the gas-phase reaction Si(CH3)3(N(C(CH3)(NCH(CH3)2))(CH(CH3)2)) → CH3CH(CH3)NC(CH3)NC(CH3)CH3 + SiH(CH3)3
functional: ωB97M-V//PBE0-D3(BJ)
remark: this method missed its lab check on main-group barriers
activation enthalpy at 298 K (one step): 240.9 kJ/mol

gas-phase reaction POCl3 + NH3 → POCl2(NH2) + HCl
functional: PBE0-D3(BJ)
remark: not checked against measurements; the barrier from the reactants' complex may be much higher
activation enthalpy at 298 K (one step, from separated reactants): 90.5 kJ/mol
activation entropy at 298 K and 1 bar (one step, from separated reactants): -142 J/(mol K)

gas-phase reaction InH2(OEt) → InH3 + MeCHO
functional: r²SCAN-D4//PBE0-D3(BJ)
remark: not checked against measurements; the saddle lies below the separated products
activation enthalpy at 298 K (one step): 91.7 kJ/mol

the gas-phase reaction ZnMe(NiPr2) → ZnMe(NHiPr) + propene
functional: ωB97M-V//PBE0-D3(BJ)
remark: not checked against measurements
activation enthalpy at 298 K (one step): 258.2 kJ/mol
Gibbs energy of activation at 298 K and 1 bar (one step): 259 kJ/mol
Gibbs energy of activation at 500 K and 1 bar (one step): 259 kJ/mol
Gibbs energy of activation at 700 K and 1 bar (one step): 260 kJ/mol

the gas-phase oxidative addition Co(CO)3 + N2H4 → Co(NH2)2(CO)3
functional: CCSD(T)//ωB97X-D3(BJ)
remark: the same calculation in ωB97M-V missed its lab check on activation energies; a large T1 diagnostic; its basis overbinds saddles with such heavy atoms, so the barrier is probably too low
activation enthalpy at 298 K (from separated reactants, doublet path): 45.0 kJ/mol

the gas-phase reaction BiH2(OiPr) → BiH2(OH) + propene
functional: ωB97M(2)//PBE0-D3(BJ)
remark: not checked against measurements
activation enthalpy at 298 K (one step): 249.8 kJ/mol

gas-phase reaction AsH2(NEt2) → AsH2(NHEt) + C2H4
functional: ωB97M-V//PBE0-D3(BJ)
remark: not checked against measurements
activation enthalpy at 298 K (one step): 270.4 kJ/mol
Gibbs energy of activation at 298 K and 1 bar (one step): 271 kJ/mol
Gibbs energy of activation at 500 K and 1 bar (one step): 271 kJ/mol
Gibbs energy of activation at 700 K and 1 bar (one step): 270 kJ/mol

the gas-phase reaction Ni(Me-amd)2 → Ni(CH3NC(CH3)NCH2) + HMe-amd, HMe-amd: N,N'-dimethylacetamidine, Me-amd: N,N'-dimethylacetamidinate
functional: ωB97M-V//PBE0-D3(BJ)
remark: this method missed its lab check on main-group barriers; the saddle lies below the separated products; a bond opens before this saddle, over an unknown barrier
activation enthalpy at 298 K (one step): 219.7 kJ/mol

gas-phase reaction BH2(CF3) → BH + CHF3
functional: r²SCAN-D4//PBE0-D3(BJ)
remark: not checked against measurements; the program warned about an electronic state
activation enthalpy at 298 K (one step): 381.7 kJ/mol

gas-phase reaction Si(NHtBu)(OMe)3 → Si(NH2)(OMe)3 + Me2C=CH2
functional: ωB97M-V//PBE0-D3(BJ)
remark: not checked against measurements
activation enthalpy at 298 K (one step): 297.5 kJ/mol
Gibbs energy of activation at 298 K and 1 bar (one step): 295 kJ/mol
Gibbs energy of activation at 500 K and 1 bar (one step): 293 kJ/mol
Gibbs energy of activation at 700 K and 1 bar (one step): 292 kJ/mol

the gas-phase ligand exchange SiCl4 + SiH2I2 → SiCl3I + SiH2ClI
functional: PW6B95-D3(BJ)//ωB97X-D3(BJ)
remark: not checked against measurements
activation enthalpy at 298 K (from separated reactants, singlet path): 167.5 kJ/mol

the gas-phase reaction NiBr2 + H2 → NiHBr + HBr
functional: CCSD(T)//PBE0-D3(BJ)
remark: not checked against measurements; the saddle lies below the separated products; the program warned about an electronic state; a large T1 diagnostic; oxidative addition wasn't searched
activation enthalpy at 298 K (one step, from separated reactants): 108.0 kJ/mol

gas-phase reaction NH3 + cyclo[OSiH2OSiH2OSiH2] → NH2SiH2OSiH2OSiH2OH, second reactant: a molecular model of a siloxane ring of three Si; surface modeled: silica
functional: ωB97M-V//ωB97X-D3(BJ)
remark: not checked against measurements
activation enthalpy at 298 K (from separated reactants, singlet path): 112.0 kJ/mol

gas-phase reaction Al(CH3CH(CH2)CH3)Br2 → AlHBr2 + CH3C(CH2)CH3
functional: ωB97M-V//PBE0-D3(BJ) in PySCF
remark: this method missed its lab check on main-group barriers; the saddle lies below the separated products
activation enthalpy at 298 K (one step): 114.3 kJ/mol

gas-phase reaction BMe2(tBu) → BHMe2 + Me2C=CH2
functional: r²SCAN-D4//PBE0-D3(BJ)
remark: the same calculation in ωB97M-V missed its lab check
activation enthalpy at 298 K (one step): 123.8 kJ/mol

gas-phase ligand exchange between MoOCl₄ and Al(C₂H₅)₃ to form MoO(C₂H₅)Cl₃ and Al(C₂H₅)₂Cl
functional: r²SCAN-D4//ωB97X-D3(BJ)
remark: not checked against measurements
activation enthalpy at 298 K (from separated reactants, singlet path): -31.9 kJ/mol